Calculated properties

When a C atom (in a molecule with no bond to the surface; bonded to N and 2 C; C-N 1.35 Å, C-C 1.40 to 1.41 Å) of intact adsorbed benzotriazole on α-cristobalite SiO2(101) with 2.4 OSiMe3 and 2.4 OH per nm² (coverage 0.61 per nm²) is calculated with r2SCAN on r2SCAN+rVV10 geometries (remark: one of several forms of this termination), the net Bader charge of the carbon atom in the ground state is 0.35 e, the C Bader charge (core-hole state, incl. hole charge) is -0.79 e and the increase in the adsorbate's Bader electron population with the core hole (an overestimate of the charge transfer) is 0.08.
We ran LDA on r2SCAN+rVV10 geometries on a short-circuited Pt(001)/BaTiO3(001)/Pt(001) capacitor with a tetragonal P4mm film (17 cation planes, TiO2-terminated, fcc Pt strained to the film, abrupt single-domain model, Nb in place of all the outermost cations at the top interface, polarized toward the top interface) (remark: not checked against measurements; a band edge may be pinned at the Fermi level; carriers spilled into the film in r2SCAN+rVV10, so barriers and fields reflect a pinned band edge, not the interface in the reference capacitor) and found that its shift in the top-electrode electron injection barrier, referenced to the stoichiometric interface is 0.73 eV.
When polar orthorhombic (Pca21) Hf0.5Zr0.5O2 with Ce on 12.5% of the cation sites ((001) film at -2% biaxial strain, one quasi-random Hf14Zr14Ce4O64 cell, lowest unconstrained path found for polarization reversal in 32 formula units) is calculated with HSE06 on r2SCAN+rVV10 geometries (remark: not checked against measurements), the polarization switching barrier is 31.8 meV per formula unit.
We ran r2SCAN+rVV10 on the reaction Mg(PF3)2* + 2 Cl* → Mg vacancy + MgCl2(PF3)2(g) at a top Mg atom (originally bonded to 5 Cl) on MgCl2(10-14) surface (cell area 1.56 nm²) (remark: not checked against measurements; a state may be metastable) and found that its E_des of the etch product is 2.61 eV.
We ran RPBE//r2SCAN+rVV10 on the etch step *GeF + HF(g) → *GeF-F + H (on 1 O) (HF splitting its H-F bond) on fluorinated rutile-phase GeO2(110) carrying 5.6 on-top F and 5.6 bridging F per nm² (in-plane cell area of 1.07 nm²) (remark: not checked against measurements; sensitive to the slab's thickness) and found that its adsorption energy E_ads before reaction (negative = exothermic) is -0.01 eV.
When Si on Hf's site next to interstitial Li in monoclinic HfO2 (P21/c) (charge 0, spin 1/2, about C1 symmetry, nucleus: Hf with 7 O at 2.04 to 2.24 Å, 3.37 Å from the atom with the most spin) is calculated with DD-PBE0 on HSE06 geometries (remark: this charge is never the stable one; the isotropic part lacks core polarization), the isotropic hyperfine coupling constant of ¹⁷⁷Hf is 13.2 MHz and the ¹⁷⁷Hf anisotropic hyperfine parameter b (A∥ = a + 2b) is 0.98 MHz.
When F_ads on the Se surface of free-standing monolayer 2H-WSSe (Janus) is calculated with HSE06 (remark: a charge is only barely stable), the charge state with the lowest formation energy at midgap EF is -1 e, the most positive stable charge state is 1 e and the most negative thermodynamically stable charge is -1 e.
When CF4 adsorbed on hydroxylated rutile SnO2(110), with 4.7 terminal OH and 4.7 bridging OH per nm² (coverage 0.78 per nm², intact) is calculated with r2SCAN+rVV10, the slab deformation energy is 0.00 eV, the energy cost of distorting the adsorbate from its free geometry to its adsorbed geometry is 0.00 eV, the ΔE_int of the deformed adsorbate and slab is -0.27 eV, the nonlocal correlation contribution to the adsorption energy (dispersion) is -0.18 eV, the zero-point energy change upon adsorption (ΔZPE) is 0.01 eV and the highest adsorbate harmonic frequency is 1232 cm⁻¹.